Formula & Space group & System & Theory & Remark & Result \\
\hline
fluorinated bixbyite Y2O3(111) with 3.1 F/nm² & - & reaction Y(CH3)2* + F* + CH4(g) → Y(CH3)3* + HF(g) at a top Y atom (originally bonded to 3 O and 3 F), lateral cell area of 1.94 nm² & RPBE//r2SCAN+rVV10 & not checked against measurements; a state may be metastable & ligand uptake energy (negative = exothermic) 3.20 eV \\
amorphous Ta2O5 with 4.7 OH per nm² & - & reaction O-H* + HfCp(NMe2)3 → O-Hf(C5H5)(NMe2)2* + HNMe2 (first ligand exchange), 1.27 nm² cell & r2SCAN+rVV10 & one patch of a glass that a learned potential made & change in outward dipole moment per cell from the pre-reaction to the post-reaction surface (any gaseous product removed) 0.33 e Å \\
Al2Ti & Cmmm & native Al interstitial, with lattice parameters ordered a < b & r2SCAN + transition-state theory with r2SCAN vibrations & this method missed its lab check on diffusion in compounds; the barrier is too low for transition-state theory & log₁₀ of the defect's own diffusivity parallel to a (cm²/s, not multiplied by defect concentration) at 300 °C -2.4 \\
the gas-phase addition WO2Cl2 + HCl → WO(OH)Cl3 & - & - & ωB97X-D3(BJ) & - & q_Hirshfeld(W) in the first reactant 0.78 e; r(H-Cl) for the reacting bond of reactant 2 1.28 Å; MBO of the reacting H–Cl bond in reactant 2 0.99 \\